First-principles data

r2SCAN gives Ga$_4$Sb$_2$O$_9$ (Pbam) a formation energy from the elements of -1.86 eV/atom.
r2SCAN predicts that Fe$_2$IrPt (I4/mmm) has a 3d orbital population per Fe atom (occupied states) of 6.5, an E$_F$-referenced center of mass of the occupied Fe 3d partial DOS of -3.79 eV, a 5d orbital population per Ir atom (occupied states) of 8.1, an E$_F$-referenced center of mass of the occupied Ir 5d partial DOS of -3.26 eV, a 5d orbital population per Pt atom (occupied states) of 9.0 and an E$_F$-referenced center of mass of the occupied Pt 5d partial DOS of -4.21 eV.
r²SCAN+rVV10 predicts that ZnSb$_2$H$_4$F$_{16}$ (P-1) has an energy spacing of the two uppermost valence bands of 0.11 eV.
r2SCAN gives CeMgSbN (P4/nmm) a 5d orbital population per Ce atom (occupied states) of 1.8, a centre of gravity of the occupied Ce 5d states with respect to the top of the valence band of -3.03 eV, a 4f orbital population per Ce atom (occupied states) of 1.0, a centre of gravity of the occupied Ce 4f states with respect to the top of the valence band of -1.68 eV, a 5s orbital population per Sb atom (occupied states) of 1.7 and a centre of gravity of the occupied Sb 5s states with respect to the top of the valence band of -9.14 eV.